LaYNi [P21/m]
functional: r²SCAN
formation enthalpy: -0.21 eV/atom

RhPd$_3$ [Pm$\bar{3}$m, cubic]
functional: r²SCAN
formation enthalpy: 0.08 eV/atom

Ti$_5$VC$_5$ [C2/m, monoclinic]
functional: r²SCAN
formation enthalpy: -0.85 eV/atom

C3H18N3Na3O9S3 [R-3]
functional: r²SCAN+rVV10
formation enthalpy: -0.89 eV/atom